Crystal; Symmetry; System; Theory; Result
VW3; Immm; lattice fixed to that of TaW3; GGA-PBEsol; "near-Fermi-level density of states (DOS, window half-width ≈ 0.2 eV) 0.427 states/eV per atom; Fermi-surface average of vF 6.598 10⁵ m/s; direction-averaged ωp 6.159 eV; ρ0λ averaged over transport directions 10.46 10⁻¹⁶ Ω m²"
TiAu2Sn; P4/mmm; -; GGA-PBEsol; "near-Fermi-level density of states (DOS, window half-width ≈ 0.2 eV) 0.679 states/eV per atom; Fermi-surface average of vF 3.875 10⁵ m/s; shear modulus (VRH average) 42.96 GPa; VRH-averaged elastic modulus E 116.9 GPa; elastic modulus C11 186.8 GPa; elastic modulus C12 112.1 GPa"
GaAl2P3; Immm; -; M11-L; near-Fermi-level density of states (DOS, window half-width ≈ 0.2 eV) 0.465 states/eV per atom
CaAuSi; P-6m2; -; optPBE-vdW; "near-Fermi-level density of states (DOS, window half-width ≈ 0.2 eV) 0.412 states/eV per atom; Fermi-surface average of vF 6.311 10⁵ m/s"
ZrV3C4; Pmmm; -; OFR2; near-Fermi-level density of states (DOS, window half-width ≈ 0.2 eV) 0.510 states/eV per atom
HfZr2C; Cmmm; -; MVS; "near-Fermi-level density of states (DOS, window half-width ≈ 0.2 eV) 0.496 states/eV per atom; Fermi-surface average of vF 4.363 10⁵ m/s"
Hf2Mn3Fe; R-3m; -; PBEsol+SOC; "near-Fermi-level density of states (DOS, window half-width ≈ 0.2 eV) 0.960 states/eV per atom; largest local spin magnetic moment μ_spin 1.459 μB; magnitude of the largest atomic orbital magnetic moment 0.054 μB"
Ta2NbIn; P4/mmm; lattice fixed to that of Zr2NbIn; OFR2; near-Fermi-level density of states (DOS, window half-width ≈ 0.2 eV) 0.570 states/eV per atom